First-principles data

With PBEsol, we obtain for Ba2Ag2SeTeF2 in P4mm (-1.5% biaxial strain in the (100) plane) a volume of 22.3 Å³ per atom.

With HSE06, we obtain for MgCdZn2 in I4/mmm (remark: without LO-TO splitting) a top optical phonon of 218 cm⁻¹.

With PBEsol, we obtain for CaAuAs in Cmcm a volume of 21.8 Å³ per atom.

With r2SCAN-L, we obtain for MgNbPt2 in P4/mmm a density of states within about 0.2 eV of the Fermi level of 0.398 states/eV per atom.